Calculated properties

rev-vdW-DF2//r2SCAN+rVV10 predicts that the etch step (*Ge)(*Si)GeCl2 + Cl2(g) → (*Si)GeCl3 + *GeCl (Cl2 breaking the Ge-Ge back bond; once the site has reacted with 1 Cl2) on Si<sub>0.5</sub>Ge<sub>0.5</sub>(100)(2×1) with two Cl per dimer (one on each atom) (at the Ge that starts bonded to Cl at 2.18, Cl at 2.27, Si at 2.44 and Ge at 2.52 Å, whose 2.52 Å bond breaks, 1.22 nm² cell) (remark: r2SCAN+rVV10 missed its lab check on barriers; a lower path may exist; includes the strain of a crowded layer; one random arrangement of the alloy) has an activation barrier (from the adsorbed state) of 0.29 eV, a transition-state energy (relative to the separated reactants) of 0.28 eV, a reverse barrier of 1.96 eV and an overall barrier (largest rise from any state to a later one) of 0.29 eV.
ωB97M-V//r2SCAN+rVV10 with a CCSD(T) cluster correction predicts that the etch step (*Si)GeH3 + HCl(g) → *SiH + GeH3Cl(g) (HCl breaking the last Ge-Si back bond) on Si(111), with one H on each top Si atom (1.15 nm² cell) (remark: r2SCAN+rVV10 missed its lab check on barriers) has an activation barrier (from the adsorbed state) of 1.87 eV, a transition-state energy (relative to the separated reactants) of 1.71 eV, a reverse barrier (from the adsorbed products) of 2.02 eV and an overall barrier (largest rise from any state to a later one, desorption included) of 1.87 eV.
RPBE//r2SCAN+rVV10 gives the reaction HfCp2Me2 → Hf(C5H5)2Me* + Me* (HfCp2Me2 = bis(cyclopentadienyl)dimethylhafnium) on clean copper (111) surface (in-plane cell area 0.88 nm²) (remark: r2SCAN+rVV10 missed its lab check on barriers; a lower path may exist) an activation barrier (from the adsorbed state) of 1.45 eV and a transition-state energy (relative to the separated reactants) of 1.89 eV.
HSE06-D3(BJ)//r2SCAN+rVV10 predicts that the reaction O-H* + HfCpCl3 → O-HfCl3* + CpH (HfCpCl3 = trichloro(cyclopentadienyl)hafnium) on (0001) surface of β-Si<sub>3</sub>N<sub>4</sub> with 6.0 OH and 6.0 NH groups per square nanometre (in-plane cell area 1.50 nm²) (remark: r2SCAN+rVV10 missed its lab check on barriers; includes a surface proton's move; the slab has a lower form) has an activation barrier (from the adsorbed state) of 1.82 eV.
HSE06-D3(BJ)//r2SCAN+rVV10 predicts that the reaction Si2H6 → SiH2(SiH3)* + H* on amorphous Al<sub>2</sub>O<sub>3</sub> surface bearing 7.2 OH groups per nm² (in-plane cell area 1.11 nm²) (remark: r2SCAN+rVV10 missed its lab check on barriers; a lower path may exist; includes a surface proton's move; one patch of a glass that a learned potential made; the saddle may be that of another motion; the slab has a lower form) has an activation barrier (from the adsorbed state) of 1.45 eV.
HSE06-D3(BJ)//r2SCAN+rVV10 predicts that the reaction O-H* + O-Ti(NMe2)3* → (O)2Ti(NMe2)2* + HNMe2 (later ligand exchange; following O-H* + Ti(NMe2)4 → O-Ti(NMe2)3* + HNMe2; the grafted Ti is bonded to one O of the surface) on hydroxylated anatase TiO<sub>2</sub>(001) with 4.7×10¹⁴ cm⁻² terminal OH groups (in-plane supercell area 1.28 nm²) (remark: r2SCAN+rVV10 missed its lab check on barriers; may be largely strain) has an activation barrier (from an intermediate) of 0.10 eV, a reverse barrier (from the adsorbed products) of 0.27 eV and an overall barrier (largest rise from any state to a later one, desorption included) of 0.23 eV.
optB88-vdW//r2SCAN+rVV10 gives the reaction Ru(EtCp)(dmpd) → Ru(EtCp)* + dmpd* (Ru(EtCp)(dmpd) = (2,4-dimethylpentadienyl)(ethylcyclopentadienyl)ruthenium) on bare Mo(110) (1.12 nm² cell) (remark: r2SCAN+rVV10 missed its lab check on barriers; a higher saddle may lie on the way; crowded by its periodic images; the adsorbed molecule has a nearly broken bond) an activation barrier (from the adsorbed state) of 0.97 eV.
RPBE//r2SCAN+rVV10 predicts that the reaction Ge2H6(g) → GeH3* + GeH3* (dissociative adsorption; GeH3 goes to the Si atom and GeH3 to the P atom) at the two atoms of one dimer (bare Si and bare P) on Si(001)-(2×1):H surface, apart from the reacting sites (in-plane supercell area 2.36 nm²) (remark: r2SCAN+rVV10 missed its lab check on barriers) has an activation barrier (from the adsorbed state) of 0.47 eV, a transition-state energy (relative to the separated reactants) of 0.84 eV, a reverse barrier of 0.80 eV and an overall barrier (largest rise from any state to a later one) of 0.84 eV.
r2SCAN+rVV10 predicts that the reaction C5HF6O2* + H2O → Hhfac + OH* at a full inhibitor layer of hexafluoroacetylacetone (enol) (bound by Hhfac → C5HO2F6* + ½ H2; 2.5 per nm²) on clean ruthenium (0001) surface (in-plane cell area 1.57 nm²) (remark: this method missed its lab check on layers' densities and losses; includes a rearrangement of the surface) has an activation barrier (from the adsorbed state) of 0.59 eV.
optB88-vdW//r2SCAN+rVV10 gives the reaction BuNH2 → C4H10N* + H* (by N-H scission; BuNH2 = butylamine) on clean tungsten (110) surface (in-plane cell area 1.13 nm²) (remark: r2SCAN+rVV10 missed its lab check on barriers) an activation barrier (from the adsorbed state) of 0.95 eV and a transition-state energy (relative to the separated reactants) of -0.69 eV.
HSE06-D3(BJ)//r2SCAN+rVV10 gives the reaction O-H* + SiH4 → O-SiH3* + H2 on amorphous Si<sub>2</sub>N<sub>2</sub>O surface terminated with 1.7 NH<sub>2</sub>, 3.4 OH and 3.4 NH groups per nm² (in-plane cell area 1.18 nm²) (remark: r2SCAN+rVV10 missed its lab check on barriers; its edge-sharing tetrahedra may be unusually reactive; one patch of a glass that a learned potential made; the slab has a lower form) an activation barrier (from the adsorbed state) of 1.38 eV and a transition-state energy (relative to the separated reactants) of 1.03 eV.
RPBE//r2SCAN+rVV10 predicts that the reaction MoOF4 → MoOF3* + F* on bare Pt(111) (1.07 nm² cell) (remark: r2SCAN+rVV10 missed its lab check on barriers; its electronic state is in doubt) has an activation barrier (from the adsorbed state) of 1.20 eV and a transition-state energy (relative to the separated reactants) of 1.61 eV.